Crystal  Space group  System  Method  Remark  ΔEf(q = 0) with the Fermi energy at the VBM [eV]  E_form (EF at midgap) [eV]
Aurivillius-phase strontium bismuth tantalum oxide  Cmc21, #36  In(Bi), optimal growth conditions for doping, In at -2.98 eV and Bi at -1.73 eV on a chemical-potential scale where the pure elements are 0  r2SCAN with HSE06 band edges  not checked against measurements  1.07  1.07